{"compound": "SnSeS", "space_group": "P3m1", "system": "periodic 2/2 multilayer", "method": "PBEsol+D3", "remark": "doubtful: it relaxed to a cell whose proportions differ from the given one's by over 8%", "average volume per atom [Å^3/atom]": 23.3}
{"compound": "AlGaN2", "space_group": "P3m1", "system": "3 + 3 superlattice", "method": "r²SCAN", "average volume per atom [Å^3/atom]": 10.9}
{"compound": "VFeNiPt", "space_group": "P4/mmm", "system": "periodic 1/1 multilayer", "method": "PBEsol", "remark": "doubtful", "average volume per atom [Å^3/atom]": 12.3}
{"compound": "Zr3Pt2Ni", "space_group": "P21/m", "method": "r2SCAN+rVV10", "average volume per atom [Å^3/atom]": 18.2}
{"compound": "HfVTe4", "space_group": "P-3m1", "system": "periodic 1/1 multilayer", "method": "LDA", "average volume per atom [Å^3/atom]": 24.8}
{"compound": "Zr4TaWAu2", "space_group": "Pmma", "system": "2 + 2 superlattice", "method": "r²SCAN", "average volume per atom [Å^3/atom]": 19.7}
{"compound": "SnSiO4", "space_group": "Cmmm", "method": "WC", "average volume per atom [Å^3/atom]": 9.9}
{"compound": "CaScCuSe3", "space_group": "P21/m", "method": "r²SCAN", "average volume per atom [Å^3/atom]": 22.2}